Computed values

r2SCAN on r2SCAN+rVV10 geometries gives a surface O atom (bonded to Si, and to Si of the adsorbate; 0.1 Å above the adsorbate-free surface's top heavy atom) beside the adsorbed product of the step O-SiH2(NEt2)* + H → O-SiH2* + HNEt2 (earlier: SiH2(NEt2)2 binds at O-H and loses NEt2 as HNEt2) on α-cristobalite SiO2(101) with 4.9 single silanols per nm² (coverage 0.61 per nm²) (remark: the product may have lower forms) a Bader charge of O (ground state) of -1.63 e and a Bader charge of O (with the core hole, counting its charge) of -0.92 e. r2SCAN on r2SCAN+rVV10 geometries gives a surface O atom (bonded to 2 Hf, and to C of the adsorbate; 0.7 Å below the adsorbate-free surface's top heavy atom) beside intact adsorbed W(CO)6 on OH-terminated m-HfO2(-111) (terminal OH: 2.3 nm⁻², bridging OH: 2.3 nm⁻²) (coverage 0.76 × 10¹⁴ cm⁻²) (remark: a bond of the surface opens) a Bader charge of O (ground state) of -1.30 e and a Bader charge of O (with the core hole, counting its charge) of -0.78 e. r²SCAN gives a complex of a vacant oxygen site and a sodium substitutional on zinc in wurtzite ZnO (space group P63mc) (defect charge of +1) a Bader charge of O (one atom 2.6 Å from the defect's centre) of -1.29 e, a Bader charge of O (mean over 2 atoms 2.7 Å from the defect's centre) of -1.29 e, a Bader charge of Zn (mean over 2 atoms 2.9 Å from the defect's centre) of 1.19 e, a Bader charge of Zn (one atom 3.0 Å from the defect's centre) of 1.21 e, a Bader charge of O (one atom 3.1 Å from the defect's centre) of -1.27 e and a Bader charge of Zn (one atom 3.1 Å from the defect's centre) of 1.27 e. r2SCAN on r2SCAN+rVV10 geometries predicts that an O atom (bonded to H and C; donating an H bond to F) of intact adsorbed acetylacetone (enol) on amorphous Al2O3 with 7.2 F per nm² (coverage 0.90 per nm²) (remark: one small patch, and a learned potential made the glass; the surface is metastable, as it has a lower form) has a Bader charge of O (ground state) of -1.23 e, a Bader charge of O (with the core hole, counting its charge) of -0.93 e and an adsorbate's gain of Bader electrons with the core hole (which overstates the charge transfer) of 0.09. r2SCAN on r2SCAN+rVV10 geometries gives an O atom (in C2H5O; bonded to C, and to Si of the surface) of reacted EtOH (split into C2H5O (on Si) and H (on N)) on clean β-Si3N4(0001) surface (coverage 0.67 × 10¹⁴ cm⁻²) (remark: the surface is metastable, as it has a lower form; other products may be lower) a Bader charge of O (ground state) of -1.41 e, a Bader charge of O (with the core hole, counting its charge) of -0.80 e and an adsorbate's gain of Bader electrons with the core hole (which overstates the charge transfer) of 0.19. r²SCAN gives an antimony substitutional on hafnium in hafnon (HfSiO4) (defect charge of -1) a Bader charge of O (mean over 4 atoms 2.2 Å from the defect's centre) of -1.49 e, a Bader charge of O (mean over 4 atoms 2.4 Å from the defect's centre) of -1.49 e, a Bader charge of Si (mean over 2 atoms 3.0 Å from the defect's centre) of 3.19 e, a Bader charge of Hf (mean over 4 atoms 3.6 Å from the defect's centre) of 2.73 e and a Bader charge of Si (one atom 3.7 Å from the defect's centre) of 3.18 e. r²SCAN predicts that Ge on In's site next to interstitial F in bixbyite In2O3 (space group Ia-3) (charge 0, on the In site with 6 O at 2.18 Å) has a Bader charge of O (one atom 0.8 Å from the defect's centre) of -1.29 e, a Bader charge of In (one atom 2.0 Å from the defect's centre) of 1.99 e, a Bader charge of O (one atom 2.3 Å from the defect's centre) of -1.29 e, a Bader charge of In (one atom 2.4 Å from the defect's centre) of 2.00 e, a Bader charge of O (mean over 2 atoms 2.7 Å from the defect's centre) of -1.29 e and a Bader charge of O (one atom 2.8 Å from the defect's centre) of -1.28 e. r2SCAN on r2SCAN+rVV10 geometries predicts that an O atom (in OH; bonded to H, and to Si of the surface; donating an H bond to O) of reacted EtCOOH (split into C3H5O (on Ni and Si) and OH (on Si)) on bare Pnma-NiSi(010) (shortest cell edge along b) (coverage 0.89 × 10¹⁴ cm⁻²) (remark: the thin slab distorts; the surface is metastable, as it has a lower form; other products may be lower) has a Bader charge of O (ground state) of -1.48 e, a Bader charge of O (with the core hole, counting its charge) of -0.92 e and an adsorbate's gain of Bader electrons with the core hole (which overstates the charge transfer) of 0.39.